crystal; case; functional; remark; anisotropic hyperfine parameter b for ¹⁰⁵Pd (A∥ = a + 2b) [MHz]
wurtzite GaN; substitutional palladium on the gallium site, charge 0, spin 3/2, about C3v symmetry, nucleus: Pd with 4 N at 2.09 Å, part of the defect and with the most spin; HSE06; "transition-metal guests' couplings missed their lab check; the orbital term is left out, and may be large"; 0.22